tetragonal Cd3SnSe4 (space group I-42m, No. 121) by HISS → calculated smallest direct gap 2.283 eV, hole mass (harmonic mean over directions) 0.727 m_e
trigonal ordered CdSe0.5Te0.5 (space group P3m1, No. 156), neutral point defect Cd_Te, 36-site supercell, all Δμ = 0 relative to the elemental phases by TM (remark: doubtful: it includes the strain energy of another functional's geometry) → formation energy 3.1 eV
tetragonal NiAu2 (space group I4/mmm, No. 139), point defect Pd_Au, 1 out of 18 by r2SCAN → density of states within about 0.4 eV of the Fermi level 0.817 states/eV per atom, largest spin moment on one atom 0.801 μB
trigonal In6P2As3Sb (space group P3m1, No. 156), point defect Sn_P (site 1 of 2), 1 out of 6 by LDA → density of states within about 0.4 eV of the Fermi level 0.485 states/eV per atom
orthorhombic ordered CaGa0.5Al0.5 (space group Cmcm, No. 63), point defect Si_Al, 1 out of 8 by PBEsol → density of states within about 0.4 eV of the Fermi level 0.632 states/eV per atom
La3FeC3 (space group Cmcm), (001) surface, 13.6 Å film by HSE03 (remark: doubtful: it includes the strain energy of another functional's geometry) → surface energy 0.9 J/m²
monoclinic Hf2Ta3VC6 (space group C2/m, No. 12), (100) slab, film 9.4 angstroms in thickness by PBEsol → density of states within about 0.2 eV of the Fermi level 0.429 states/eV per atom
triclinic Y6C3Br4Cl2 (space group P-1, No. 2) by r2SCAN+D3(BJ) → formation energy -1.8 eV per atom
trigonal Ta2WSe2Te4 (space group P3m1, No. 156), point defect Br_Se (site 1 of 2), 1 out of 8 by HSEsol (remark: doubtful: the cells may differ in a second way, such as a distortion that only some of them made, so their differences needn't come from the stated change) → density of states within about 0.4 eV of the Fermi level 0.467 states/eV per atom
monoclinic Pt8PdAl2 (space group C2/m, No. 12), (001) slab, film 11.9 angstroms in thickness by PBEsol → work function 5.0 eV
orthorhombic Ag2InAsSe4 (space group Aem2, No. 39) by r2SCAN → volume 27 Å³ per atom
trigonal Ni5Cu7 (space group P3m1, No. 156) by SevenNet-0 (machine-learned potential) → bulk modulus 151 GPa
triclinic GaB4AsP3Sb (space group P1, No. 1) by PET-OMAD-S (machine-learned potential) → formation energy -0.1 eV per atom
orthorhombic La3FeO6 (space group Cmc21, No. 36), point defect N_O (site 3 of 4), 8.33% N doping by MS2 → calculated gap between filled and empty levels 0.869 eV
cubic Ti2WAl (space group Fm-3m, No. 225), point defect Hf_Ti, 1 out of 16 by r2SCAN → density of states within about 0.4 eV of the Fermi level 0.614 states/eV per atom
hexagonal HfZr2 (space group P6/mmm, No. 191), (10-10) slab, film 8.6 angstroms in thickness by HISS → work function 3.1 eV
La3CuO6, (110)-cut slab, ca. 10 Å thick, in the ordered crystal's own setting by LDA → ionization energy 5.5 eV
tetragonal ScZrRuAg (space group P4mm, No. 99) by PBEsol (remark: without LO-TO splitting) → highest zone-center phonon 252 cm⁻¹
CaSc4Ni5 (space group P4/mmm), (110) surface, 9.0 Å film by r2SCAN+rVV10 → density of states within about 0.2 eV of the Fermi level 0.620 states/eV per atom
TaNb4CN4 (space group I4mm) by SevenNet-l3i5 (machine-learned potential) → bulk modulus 283 GPa
orthorhombic Ca3MnCo2Ru3P6 (space group F222, No. 22) by PBEsol → density of states within about 0.4 eV of the Fermi level 0.450 states/eV per atom, energy of mixing from CaMnRuP2 and CaCoRuP2 in the I-4m2 structure -14.72 meV/atom
Ta2Te2Se, neutral point defect v_Se in a sheet, 30-site supercell, all Δμ = 0 relative to the elemental phases by MACE-MPA-0 (machine-learned potential) → formation energy 3.0 eV
monoclinic Hf4NiGe4 (space group C2/m, No. 12) by PBEsol → volume 17 Å³ per atom
monoclinic monocalcium aluminate (space group P21/m, No. 11), point defect P_O (site 2 of 4), 3.12% P doping by GAM → calculated widest gap near the Fermi level 2.376 eV, calculated gap between filled and empty levels 0.806 eV